Calculated properties

Formula & Case & Method & Remark & Core-level Hf 4f7/2 binding energy (from the vacuum level of the adsorbate-free surface, calibrated to one measured line) [eV] \\
\hline
fluorinated (1̄11) surface of monoclinic HfO₂ with 18.3 F atoms per nm² & surface Hf atom (bonded to 4 F and 4 O; 2.3 Å below the adsorbate-free surface's top heavy atom) beside intact adsorbed BF3, 0.76 nm⁻² coverage & PBEsol ΔSCF on r²SCAN+rVV10 geometries & its lab check passed, but had no case like this; the surface is metastable, as it has a lower form; its calibration, in a metal, may not carry over; a bond of the surface opens; less sure for a transition metal in a compound & 24.55 \\